First-principles data

TiSi2 [Fddd], stoichiometric crystal, with a the shortest axis and c the longest by r2SCAN + transition-state theory with r2SCAN vibrations (remark: this method missed its lab check on diffusion in compounds; leaves out a mechanism that could be faster; a lower path may exist) -> prefactor of the net-transport (not tracer) diffusivity of whole formula units (along a) 7 cm²/s